First-principles data

We ran DFT (r2SCAN) on an N vacancy with added H near the interface of Si3N4 on the polar faces of Al0.25Ga0.75N (1.4 Å into the Al0.25Ga0.75N from interface 1, the metal face, (0001), of Al0.25Ga0.75N against Si3N4) (remark: one site in one model; the passivant doesn't stay bonded at the defect; its depth differs with its charge; this method missed its lab check) and found that its N–H bond length in charge state +2 is 1.033 Å, its nitrogen–hydrogen harmonic stretching wavenumber, charge state +2 is 3168 1/cm, its fundamental N-H stretch frequency (anharmonic), charge state +2 is 2935 1/cm, its harmonic N-D stretch wavenumber at charge state +2 is 2315 1/cm and its anharmonic N-D stretching frequency, charge state +2 is 2191 1/cm.